At the DFT (r2SCAN) level, an ordered alloy with manganese at a site fraction x = 1/8 on the gallium sublattice of gallium(III) arsenide [F$\bar{4}$3m] (charge-neutral Ga$_7$MnAs$_8$ cell with F$\bar{4}$3m symmetry, under [111] uniaxial tensile stress, remaining stresses zero) shows a strain energy at 1% tensile strain of 0.9 meV atom⁻¹, a strain energy at 2.5% tensile strain of 4.9 meV atom⁻¹, a strain energy at 5% tensile strain of 19.0 meV atom⁻¹, a strain energy at 7.5% tensile strain of 41.6 meV atom⁻¹, a strain energy at 10% tensile strain of 71.9 meV atom⁻¹ and a strain energy at 12.5% tensile strain of 108.6 meV atom⁻¹.

According to DFT (r2SCAN), Ru2Al3 [I4/mmm] (Os2Al3-type structure, in shear on (010) along [100], other stresses relaxed) (remark: past the first instability in r2SCAN) has a deformation energy (24.5% strain in shear) of 304.0 meV atom⁻¹, a deformation energy (28% strain in shear) of 384.9 meV atom⁻¹, a deformation energy (31.5% strain in shear) of 470.8 meV atom⁻¹, a deformation energy (32.4% strain in shear) of 495.1 meV atom⁻¹, a deformation energy (33.2% strain in shear) of 515.4 meV atom⁻¹ and a deformation energy (34.1% strain in shear) of 538.3 meV atom⁻¹.